Calculations on ScZrCoSi2 (space group #12) with r2SCAN yield a mean ε2 of the transitions between bands from 800 to 2500 nm of 28.4, a mean absorption of a small sphere in water from 700 to 1350 nm of 5.3 μm² per μm³ and a mean absorption of a small sphere in water from 400 to 700 nm of 13.8 μm² per μm³.
Calculations on ordered BeSiSb1.5P0.5 (space group #5) with r2SCAN yield a bulk modulus of 70 GPa.